formula, case, theory, remark, initial-state O 1s core-level shift (CLS) from the mean O binding energy in the defect-free film [eV], "O 1s binding energy shift in the initial-state approximation, relative to the same atom without the defect [eV]"
amorphous Ga2O3, "O atom (bonded to 4 Ga; to 3 Ga without the defect; 3.15 Å from the defect) at an O vacancy holding two H (charge +2; as one H on metal and a hydroxyl; the missing O was bonded to 3 Ga; nearest metals Ga at 1.9 Å, Ga at 2.3 Å, Ga at 2.5 Å, Ga at 2.7 Å and Ga at 2.9 Å)", DFT-r2SCAN, "not checked against measurements; a learned potential made the glass; without the cell's charged background, about 0.2 eV higher per unit of positive charge; with the core hole its sign may differ", 0.32, 0.81
amorphous indium-gallium oxide (1:5 In:Ga), "O atom (bonded to 1 In and 2 Ga; 2.94 Å from the defect) at an O vacancy holding one H (charge -1; as H on metal; the missing O was bonded to 1 In and 2 Ga; nearest metals Ga at 1.6 Å, In at 1.7 Å, Ga at 2.2 Å, Ga at 3.3 Å and In at 3.4 Å)", DFT-r2SCAN, "not checked against measurements; a learned potential made the glass; metals trap two of the electrons, and in HSE06 such forms are almost never as stable as charge +1; includes a lasting rearrangement of the glass; without the cell's charged background, about 0.2 eV higher per unit of positive charge; with the core hole its sign may differ", 0.23, -0.06